Simulation summary

orthorhombic Ge$_{2}$Si(0 0 1) [Cmcm], H-terminated 6.6 Å slab
functional: HSE06@PBE
ionization potential: 4.89 eV

MnCo3 [Pmmm], (110) surface, 8.1 Å film
functional: DFT-PBEsol
magnetic moment: 1.95 μB/atom

cubic intermetallic CdZn [Pm$\bar{3}$m]
functional: PET-OMat-S (machine-learned potential)
volume: 19.9 Å³/atom

orthorhombic beryllium zinc oxide (Be$_{3}$ZnO$_{4}$) [Amm2], neutral Vac$_{\mathrm{Zn}}$ center, pure-element reservoirs, 32-atom supercell
functional: PET-OMat-S (machine-learned potential)
formation energy: 4.24 eV